a MoSi2 contact to Ge (111) was studied in r2SCAN with HSE06 band edges, where its electron barrier equals 0.72 eV and its hole barrier equals -0.07 eV.
the 4H-SiC/a-Zr0.7Nb0.3O1.31N0.56 interface was studied in r2SCAN with hybrid band edges (remark: a learned potential made the glass; this method failed a lab check: barrier for electrons), where its electron barrier equals -0.842 eV.
yttrium replacing titanium at the interface of C54 TiSi2(010) on Si(001) (1.35×10¹⁴ cm⁻²) was studied in HSE06 (remark: an idealized interface; the same calculation in r2SCAN failed its lab check), where its electron barrier equals 0.35 eV and its hole barrier equals 0.80 eV.
Within r2SCAN+rVV10 with HSE06 band edges, CuSe2 (010) [Pnnm] deposited on Ba3MgNb2O9 (0001) [P-3m1] (remark: this method failed a lab check: a barrier's change between two metals on one substrate) is found to have an electron barrier of 3.44 eV and a hole barrier of 0.82 eV.
Pb (110) [Fm-3m] deposited on Cu2SiS3 (010) [Cc] was studied in r2SCAN+rVV10 with HSE06 band edges (remark: this method failed a lab check: a barrier's change between two metals on one substrate), where its electron barrier equals 1.64 eV and its hole barrier equals 0.87 eV.
a GdB2 contact to AlN (10-10) was studied in r2SCAN with HSE06 band edges (remark: this method failed its lab check; 4f levels left out), where its electron barrier equals 2.89 eV and its hole barrier equals 2.72 eV.
Within r2SCAN+rVV10 with HSE06 band edges, the Td-MoTe2/single-layer SnS2 contact (remark: this method failed a lab check: a barrier's change between two contacts, against spectra) is found to have an electron barrier of 0.268 eV and a hole barrier of 2.195 eV.
TaN (11-20) [P-62m] deposited on AlSb (100) [F-43m] was studied in r2SCAN+rVV10 with HSE06 band edges (remark: this method failed a lab check: a barrier's change between two metals on one substrate), where its electron barrier equals 0.84 eV and its hole barrier equals 0.71 eV.
Within r2SCAN+rVV10 with HSE06 band edges, Sn (100) [I41/amd] deposited on Cu3TaSe4 (110) [P-43m] (remark: this method failed a lab check: a barrier's change between two metals on one substrate) is found to have an electron barrier of 1.45 eV and a hole barrier of 0.94 eV.
Within r2SCAN+rVV10 with HSE06 band edges, TiAl3 (001) [I4/mmm] deposited on Bi2TeO6 (010) [Cmce] (remark: this method failed a lab check: a barrier's change between two metals on one substrate) is found to have an electron barrier of 0.86 eV and a hole barrier of 2.10 eV.
a CoIn2 contact to β-Ga2O3 (100) was studied in r2SCAN with HSE06 band edges (remark: this method failed its lab check), where its electron barrier equals 0.33 eV and its hole barrier equals 3.85 eV.
IrO2 (101) [P42/mnm] deposited on ZrO2 (110) [P21/c] was studied in r2SCAN+rVV10 with HSE06 band edges (remark: this method failed a lab check: a barrier's change between two metals on one substrate), where its electron barrier equals 2.56 eV and its hole barrier equals 2.64 eV.
Within r2SCAN with HSE06 band edges, a ScRu contact to 4H-SiC (000-1) (remark: this method failed its lab check) is found to have an electron barrier of 1.95 eV and a hole barrier of 1.18 eV.
Within r2SCAN with hybrid band edges, the single-layer WSe2/a-Ge0.9Zr0.1O2 interface (remark: a learned potential made the glass; this method failed its lab check) is found to have an electron barrier of 0.016 eV and a hole barrier of 4.746 eV.
Within r2SCAN with HSE06 band edges, a Ni2Ga3 contact to AlN (10-10) (remark: this method failed its lab check) is found to have an electron barrier of 2.84 eV and a hole barrier of 2.77 eV.
the TiN (110)/single-layer SnSe contact was studied in r2SCAN+rVV10 with HSE06 band edges (remark: the sheet didn't stay whole; this method failed a lab check: a barrier's change between two contacts, against spectra), where its electron barrier equals 0.714 eV and its hole barrier equals 0.832 eV.